At the PBEsol on r2SCAN geometries level, one impact of a neutral 25 eV Ar atom on a-SiO2 with F (reconstructed) (normal incidence, aimed 0.1 Å from the highest Si atom, on a line passing 0.89 Å from an F 0.8 Å above the top and 0.10 Å from an Si 0.4 Å below the top, slab at 0 K) (remark: not checked against measurements; one trajectory, not a mean; a learned potential made the glass) shows a reaction energy for initial slab + free projectile → relaxed slab + outgoing species at rest of 3.05 eV.
At the r²SCAN level, one impact of a neutral 50 eV Ar atom on Si3N4(0001) (β phase, OH coverage: 6.0 nm⁻², NH coverage: 6.0 nm⁻²) (incident along the normal, on a line that passes 1.51 Å from H 1.1 Å above the top and 0.44 Å from H 0.5 Å above the top, slab at 0 K) (remark: not checked against measurements; a longer run might end differently; one trajectory, not a mean) shows a reaction energy for initial slab + free projectile → relaxed slab + outgoing species at rest of 4.57 eV.
At the r²SCAN level, one impact of a neutral 25 eV Ne atom on Si(100)-(2×1) with Br-saturated dimers (1 Br on each dimer Si) (normal incidence, aim point 0.1 Å from the highest-lying Si, line–atom distances 0.77 Å (Br, 2.1 Å above top) and 0.10 Å (Si, at top), 0 K slab) (remark: not checked against measurements; one trajectory, not a mean) shows a reaction energy for initial slab + free projectile → relaxed slab + outgoing species at rest of 3.11 eV.